First-principles data

At the DFT (r2SCAN) level, Sc₆C₂O (C2/m) shows an elastic stiffness constant C46 of 26.0 GPa.
According to DFT (r2SCAN), Mo6AlGe (Pm-3) has an EFG V_zz (Mo) of 6.64 ×10²¹ V/m², a quadrupole asymmetry parameter for molybdenum of 0.81, a magnitude of the Mo quadrupole coupling constant of 3.53 MHz, a highest Mo NQR frequency of 0.964 MHz, an EFG V_zz (Al) of 0.00 ×10²¹ V/m² and an EFG V_zz (Ge) of 0.00 ×10²¹ V/m².
At the hybrid DFT (HSE06) level, silver scandium telluride (AgScTe₂) (P2/m) shows a theoretical E_g of 1.02 eV.
At the DFT (r2SCAN) level, CaFe₄As₁₂ skutterudite shows an EFG V_zz (Ca) of 0.00 ×10²¹ V/m², an EFG V_zz (Fe) of 5.13 ×10²¹ V/m², a quadrupole asymmetry parameter for iron of 0.00, an EFG V_zz (As) of -15.1 ×10²¹ V/m², a quadrupole asymmetry parameter for arsenic of 0.42 and a magnitude of the As quadrupole coupling constant of 113 MHz.